Formula & Symmetry & Case & Functional & Remark & Electron effective mass [m_e] \\
\hline
SrCa5Ir2O12 & P1 & - & r2SCAN & doubtful & 1.41 \\
PbSnTe$_2$ & Amm2 & 2D sheet, 1-layer & LDA & - & 0.10 \\
Bi$_2$ScAlO$_6$ & R3 & - & PBEsol & - & 0.56 \\
ZrSSe & P2/m & sheet, 3 layers & rVV10 & - & 0.40 \\
NaF$_3$ & R$\bar{3}$m & - & vdW-DF2 & - & 1.83 \\
ordered InTe$_{0.5}$Se$_{0.5}$ & P6$_3$mc & 2D sheet, number of layers: 2 & LDA & - & 0.14 \\
MgBeCd4Zn2Te8 & Cm & - & PBEsol & - & 0.10 \\
SiGeC2 & Pmn21 & - & WC & - & 0.37 \\
Sr$_4$HfTiO$_8$ & Cmmm & - & r2SCAN & doubtful & 0.71 \\
triclinic BaGeTe₃ & P-1, #2 & - & r2SCAN & doubtful: it relaxed to a cell whose proportions differ from the given one's by over 8% & 0.38 \\
K2Ir2TeSe3 & Cm & - & HLE17 & doubtful & 0.41 \\
Mg$_3$ZnC$_4$N$_8$ & R$\bar{3}$m & - & HSE06 & - & 0.60 \\
ScInCrF$_6$ & C2 & - & r2SCAN & doubtful & 3.64 \\
Ag$_4$Cd$_2$SiGeS$_8$ & Pm & - & r2SCAN & - & 0.20 \\
AlB$_2$P$_2$As & C2 & - & r2SCAN & - & 0.32 \\
YAgS$_2$ & C2 & - & LDA & - & 0.50 \\
BiNO$_4$ & Aem2 & - & LDA & - & 0.75 \\
BaMg2S3 & Immm & - & WC & - & 0.41 \\
CaPbGeO$_4$ & Fdd2 & - & optB86b-vdW & - & 1.03 \\
PbZnCd$_2$SSe$_3$ & Pm & - & r2SCAN & - & 0.42 \\
KRbSn$_2$SO$_2$ & C2/m & - & PBEsol & - & 0.10 \\
BaInAlTe4 & P4/nbm & - & r2SCAN & - & 0.26 \\
Y$_2$O$_2$BrI & P4mm & 2D sheet, 1-layer & r2SCAN+D3(BJ) & - & 2.68 \\
Pb$_6$Se$_5$S & P$\bar{6}$2m & - & mBJ & - & 0.11 \\